Crystal & Space group & Method & Remark & Transverse speed of sound in a polycrystal [km/s] & Elastic Debye temperature [K] \\
\hline
Sc$_2$HfZr$_3$Zn$_6$ & I4mm & PET-MAD-S 1.6 (machine-learned potential) & - & 1.962 & 249.9 \\
Ti8Cd2CuAg & Pmm2 & PET-OMat-S (machine-learned potential) & doubtful: it relaxed to a cell whose proportions differ from the given one's by over 8% & 2.369 & 305.7 \\
CaPtH₄ & No. 71 & DFT-PBEsol & - & 1.764 & 269.7 \\
MgLiCuSiSTe$_3$ & P1 & PET-OMAD-S+D3(BJ) (machine-learned potential) & - & 1.867 & 215.2 \\
Co$_2$Pt$_2$Ni$_3$ & I4/mmm & DFT-PBEsol & - & 2.670 & 390.1 \\
Hf$_2$Zr$_4$FeSn$_2$ & Amm2 & PET-OMat-S (machine-learned potential) & - & 2.530 & 303.0 \\
Be$_2$GeSiAs$_2$P$_2$ & P1 & DFT-r2SCAN & - & 4.213 & 526.5 \\
HfZrPd$_2$Ge$_2$ & Pmn2$_1$ & PET-OMat-S+D3(BJ) (machine-learned potential) & - & 2.738 & 356.2 \\